Simulation summary

GGA-PBE predicts that SrCr9P5 (P63/mmc) has a V/N of 14 A^3/atom.

GGA-PBE gives LiBiO3 (R-3c) a V/N of 12 A^3/atom.

r2SCAN meta-GGA predicts that La2YAl3O9 (P4/mmm) (biaxial ε∥ = +0.75%, (001) plane) has a V/N of 11 A^3/atom.

rigid-ion Morse (force field) predicts that Mg2ZnO3 (P-3m1) (+1% biaxial strain in the (0001) plane) has a V/N of 9 A^3/atom.

MACE-MPA-0 (machine-learned potential) gives AgAl3 (R-3m) a V/N of 17 A^3/atom.

PET-OMat-S (machine-learned potential) predicts that RuMoN2 (R-3m) (at 8 GPa) has a V/N of 10 A^3/atom.

MACE-MPA-0 (machine-learned potential) gives Na2TeO (P31m) a V/N of 23 A^3/atom.

r2SCAN meta-GGA predicts that MgPb (P63/mmc) has a V/N of 28 A^3/atom.